Computed values

Formula & Case & Functional & Remark & Modification-induced vacuum level shift, measured against the potential deep inside the slab [eV] \\
\hline
rearranged configuration of clean monoclinic HfO2(001) after HF adsorption at 0.9 molecules/nm² & 1.05 nm² supercell & r2SCAN+rVV10 & - & 0.02 \\
H-capped Si(100)-(2×1) dimer surface, one H per dimer atom, after F substitution of 0.8 H per square nanometre & 1.18 nm² supercell & RPBE//r2SCAN+rVV10 & r2SCAN+rVV10 missed its lab check on level shifts & 0.18 \\